r2SCAN+rVV10 on r2SCAN geometries gives interstitial Ru in amorphous SiOCN containing 11% H (total charge +3, E_F halfway between the band edges, sample mean over cells with the metal at each cell's lowest-energy site) (remark: not checked against measurements; the glass is a bond-switching model) a solution energy relative to bulk Ru of 9.28 eV and a solution energy referenced to the isolated Ru atom of 2.61 eV.

r2SCAN on HSE06 geometries predicts that the (Fe(i)–Ga(Si)) defect complex in c-elemental silicon (charge +1, spin 2, about Cs symmetry, nucleus: Si with 4 Si at 2.36 to 2.40 Å and 1 Fe at 2.89 Å, 2.89 Å from the atom with the most spin, mean of 2 alike) (remark: the isotropic part lacks core polarization) has a ²⁹Si isotropic hyperfine coupling constant of -5.55 MHz and a ²⁹Si anisotropic HFCC A_aniso (A∥ = A_iso + 2A_aniso) of -0.47 MHz.

r2SCAN meta-GGA gives a Si dangling bond (backed by three O) with added Cl near the interface of SiO2 on Si(110) (d_int = 4.3 Å (in a-SiO2, from interface #2)) (remark: one site in one model; the site was built around H, so may be tight; a lower structure may be missing; not checked against measurements) a detachment energy of chlorine as a free atom, with the charge state staying at 0 of 4.82 eV, a chlorine binding energy referenced to the free atom for a Fermi level at the silicon valence band edge (positive when bound) of 4.28 eV, an energy gained on binding a free chlorine atom when the Fermi level lies at silicon mid-gap of 4.66 eV and a binding energy E_b with respect to a free Cl atom (E_F at the Si CBM, E_b > 0 if bound) of 4.82 eV.

scalar-relativistic Hartree-Fock gives the Br + W system (two neutral atoms in free space) (lowest-energy state found, zero impact parameter, as a function of c.m. collision energy) (remark: not checked against measurements; lacks spin-orbit coupling, which matters here) a classical turning point at 1 eV of 1.968 Å, a classical turning point at 3 eV of 1.879 Å, a classical turning point at 10 eV of 1.700 Å, a classical turning point at 30 eV of 1.468 Å and a classical turning point at 100 eV of 1.181 Å.